Simulation summary

Compound & Symmetry & System & Functional & Remark & Result \\
\hline
PtSc$_{6}$Se$_{2}$ & P$\bar{6}$2m & neutral Sc monovacancy (VSc) (11-fold site), 27-atom supercell, elemental reference states & PET-OMat-S (machine-learned potential) & - & ΔE$_{f}$ 0.81 eV \\
Ga$_{3}$In$_{3}$SeTe$_{5}$ & Cm & - & r²SCAN+D4 & - & formation energy from the elements -0.46 eV per atom \\
Au$_{4}$BiPd$_{4}$ & - & (100)-cut slab, roughly 9 angstroms thick, using the ordered phase's crystallographic axes, outermost gold atoms replaced by copper & r2SCAN & - & work function 4.51 eV \\
Hf$_{2}$S$_{2}$Se$_{4}$Zr & P3m1 & neutral S monovacancy (VS) (next to 3 Zr), simulation box of 36 atoms & r²SCAN+rVV10 & doubtful: the moment doesn't fit the electron count, so bands are partly filled on this k-mesh & net spin magnetisation per cell 1.798 μB; maximum site-projected spin moment 0.252 μB \\
O$_{8}$SiSn$_{6}$ & F$\bar{4}$3m & - & r2SCAN & - & formation energy from the elements -1.70 eV per atom \\
CoCrRh$_{2}$ & I4/mmm & (100)-oriented surface, 7.4 Å thick film & HSE06 & - & calculated band gap 0.00 eV \\
BCCoLa & P4/nmm & - & PBEsol & - & isotropic aggregate V$_{S}$ 2.766 km/s; Debye temperature from elastic constants 390.5 K \\
Ag$_{3}$Cu$_{4}$ & R3 & - & PBEsol & - & formation energy from the elements 0.10 eV per atom \\
Cd3Zn2S5 & Imm2 & (100) surface, 4.0 Å film & LDA & - & calculated E$_{g}$ (direct) 2.554 eV \\
RhScSi$_{3}$ & Cmmm & - & HSE06 & - & density of states within about 0.4 eV of the Fermi energy 0.315 states/eV per atom \\
AlGa$_{3}$P$_{4}$ & I2$_{1}$2$_{1}$2$_{1}$ & - & r²SCAN+D3(BJ) & - & calculated widest band gap in the vicinity of the Fermi level 1.911 eV; calculated E$_{gap}$ (HOMO-LUMO) 1.911 eV \\
Co$_{3}$Ni & Pmmn & (100)-oriented surface, 6.0 Å thick film & mBEEF & - & work function 4.83 eV \\
Ge$_{2}$Nb$_{2}$Ni & C2/m & (100)-oriented surface, 12.8 Å thick film & PET-OMat-S (machine-learned potential) & - & surface energy σ 1.63 J m-2 \\
PdNi4In & F-43m & - & PBEsol & - & formation energy from the elements -0.09 eV per atom \\
wurtz-stannite CdCu$_{2}$S$_{4}$Si & - & Cd-site vanadium, 1 of 4 replaced & PBEsol+DMFT & - & largest paramagnetic-state d-shell local moment at long times 2.907 μB; highest instantaneous on-site magnetic moment of the d electrons 3.023 μB \\
Au$_{8}$Rh & I4/mmm & (001)-oriented surface, 6.1 Å thick film & HSE06 & - & work function 5.16 eV \\
MgTl$_{2}$SiTe$_{4}$(100) & I$\bar{4}$2m, No. 121 & 16.7 Å thin film & PBEsol & - & ionisation energy 5.26 eV \\
PbCl2-type Cl$_{2}$Eu & - & (010)-oriented surface, 8.8 Å thick film & HSE06 & - & electron affinity (EA) 2.00 eV \\
Co$_{8}$N & Fm$\bar{3}$m & (111)-oriented surface, 4.1 Å thick film & r2SCAN & doubtful & spin polarization near the Fermi level -85.75 % \\
NiPd$_{2}$ & I4/mmm & (100)-oriented surface, 6.8 Å thick film & r2SCAN & - & density of states within about 0.2 eV of the Fermi energy 0.853 states/eV per atom; spin polarization near the Fermi level -66.63 %; maximum site-projected spin moment 1.255 μB \\
Al$_{3}$InSr$_{2}$Zn$_{4}$ & P$\bar{4}$m2 & neutral Zn monovacancy (VZn) (site 2 of 3), simulation box of 30 atoms & r²SCAN+D3(BJ)-ATM & - & density of states within about 0.4 eV of the Fermi energy 0.380 states/eV per atom \\
Ca$_{2}$HfSb$_{4}$Zr & P2/m & - & optB88-vdW & - & density of states within about 0.4 eV of the Fermi energy 0.254 states/eV per atom \\
lime (CaO) & - & O-site Ge (GeO), dopant: Ge, 3.7% & TM & - & net spin magnetisation per cell 2 μB; maximum site-projected spin moment 0.707 μB \\
Ba$_{3}$Hf$_{2}$MnO$_{9}$ & P$\bar{3}$m1 & - & PET-OMat-S (machine-learned potential) & - & bulk modulus 153 GPa \\